First-principles data

Formula & Symmetry & Case & Functional & Result \\
\hline
YGeTaO$_{6}$ & P312, No. 149 & -3% biaxial strain in the (0001) plane, other dimensions held & DFT-PBEsol & threshold energy for strong absorption (10 per micrometer) 4.478 eV; reflectance at 589 nm 14.61 %; refractive index n (λ = 589 nm) 2.238; k at 589 nm 0.000; refractive index n (λ = 193 nm) 2.061; k at 193 nm 0.870 \\
RuMo$_{2}$Si$_{2}$ & C2/m, No. 12 & - & PET-OMat-S (machine-learned potential) & enthalpy of formation -0.26 eV per atom \\